Computed values

With r²SCAN+U, we obtain for MnGa2O4 [I-4] (at 600 K) a lattice thermal conductivity of 6.6 W/(m K), an isotopically pure lattice thermal conductivity of 6.6 W/(m K), a lattice thermal conductivity in 100 nm grains of 4.6 W/(m K), a lattice thermal diffusivity of 2.4 mm²/s, an isochoric heat capacity of 2.81 MJ/(m³ K) and a heat capacity weighted anharmonic linewidth percent of frequency of 2.4.